First-principles data

* AgCo3CuAl3 (space group P4mm): MACE-MPA-0 (machine-learned potential) elastic tensor component C44 82.78 GPa, Poisson's ratio (Voigt–Reuss–Hill average) 0.398
* Pb₂CdZnSe₄ (space group Pm), at 2 GPa: HSE06 hybrid DFT calculated lowest direct band-gap energy E_dir 2.317 eV